| formula | system | method | remark | result |
|---|---|---|---|---|
| amorphous HfO2 with 6.7×10¹⁴ OH/cm² | reaction MeSH → SMe* + H* (by S-H scission; MeSH = methanethiol), 1.19 nm² cell, gas at 10 Pa | transition-state theory on ωB97M-V//r2SCAN+rVV10 | r2SCAN+rVV10 missed its lab check on sticking probabilities; one patch of a glass that a learned potential made; other bonds change too; with estimated vibrations | log10 of the first-order rate constant for reaction of the adsorbed species, in s⁻¹, at 250 °C 7.8 |
| surface reaction Mo(C2H5)I3_ads → Mo(C2H4)I3_ads + H_ads on single-crystal Mo(110) | - | optB88-vdW//rev-vdW-DF2 | the same calculation in rev-vdW-DF2 missed its lab check | activation barrier relative to the adsorbed reactant 0.80 eV |
| C2H2 on the Co/Si-terminated (100) surface of CoSi | - | detailed balance with unit sticking on rev-vdW-DF2 | this method missed its lab check on binding energies | lg(k_des/s⁻¹) at T = 200 °C -4.1; lg(k_des/s⁻¹) at T = 300 °C -0.4; lg(k_des/s⁻¹) at T = 400 °C 2.2 |
| amorphous In-Ga-Zn-O (In:Ga:Zn = 4:2:3) | In atom (bonded to 5 O; to 6 O without the defect; 2.72 Å from the defect) at an O vacancy (charge +2; the missing O was bonded to 2 In, 1 Ga and 1 Zn; nearest metals In at 2.0 Å, Zn at 2.3 Å, Ga at 2.3 Å, In at 2.7 Å and In at 3.4 Å) | HSE06 on r2SCAN geometries | such values missed their lab check, which had only other elements; a learned potential made the glass; the structure isn't a minimum in HSE06 | ¹¹⁵In quadrupolar coupling constant C_Q 320 MHz |
| CHCHCHCHC adsorbed on Al-terminated γ-TiAl(110) | - | rev-vdW-DF2 | - | Bader net charge Q_ads -3.26 e; adsorption-induced work function shift Δφ for a surface area of 1.37 nm² per adsorbate -0.26 eV; top harmonic vibrational frequency of the adsorbed species 3070 1/cm |
| formation of SiH2(OH)2 and SnH4 from H2O and SiH2(OH)(SnH3) in aqueous solution | undissociated molecules at 1 mol/L in pure water, no explicit solvent | LC-ωPBE-D3(BJ)/SMD//B3LYP-D4 | checked against only a few measurements | Gibbs free energy of reaction at 25 °C -88.8 kJ mol⁻¹ |
| SiO2 on Si(001) (model 2) | Si atom (bonded to 3 O at 1.60 to 1.77 Å and 1 Si at 2.35 Å; 2.5 Å from the defect's centre; 0.6 Å into the amorphous SiO2 from the interface) at a Si dangling bond (backed by three O) (charge +1; 1.5 Å into the amorphous SiO2 from the interface) in a stack | r2SCAN ΔSCF on HSE06 geometries | atoms' shifts narrowly missed their lab check; one small model of the interface; the frozen core made Si's shifts 12% too large in test molecules; includes this model's interface dipole | silicon 2p core-electron binding energy relative to its average inside the Si with the defect absent 3.81 eV |
| a-InZnO (In:Zn = 2:1) | In atom (neighbours O at 2.09, 2.13 and 2.15 Å; H at 2.02 Å; nearest metal Zn at 2.96 Å; 1.73 Å from the defect) with the most spin in its sphere at an O vacancy holding one H (charge 0; as H on metal; the missing O was bonded to 3 In; nearest metals In at 1.7 Å, Zn at 2.4 Å, In at 2.5 Å, Zn at 2.5 Å and Zn at 3.2 Å) | DFT (r2SCAN) | not checked against measurements; a learned potential made the glass; the structure isn't a minimum in HSE06; it may ionize in a larger cell; this method's Ga and In couplings were 30 to 70% too small in two measured radicals; the isotropic part lacks core polarization; this form is never the stable one in HSE06 | ¹¹⁵In isotropic hyperfine coupling constant 3365 MHz; ¹¹⁵In hyperfine coupling tensor principal component (smallest in magnitude) 3254 MHz; principal ¹¹⁵In hyperfine coupling constant of intermediate magnitude 3262 MHz; principal ¹¹⁵In hyperfine coupling constant of greatest magnitude 3579 MHz |